Q: What does TASK give for B on Si's site near the interface of amorphous SiO2 on amorphous InGaZnO4 (model 2) (3.0 Å into the amorphous SiO2 from interface 1) (remark: one site in one model; includes a wider rearrangement of the stack; the same calculation in HSE06 missed its lab check)?
A: The defect level (0/-1) above EV of a-InGaZnO4 is 0.14 eV.

Q: What does HSE06 give for C_O defect near the interface between amorphous Al2O3 and the amorphous InGaZnO4 beneath it (1.2 Å into the amorphous InGaZnO4 from interface 1) (remark: one site in one model; one charge is only metastable; its depth differs with its charge; this method missed its lab check)?
A: The defect level (-1/-2) above EV of a-InGaZnO4 is 3.72 eV.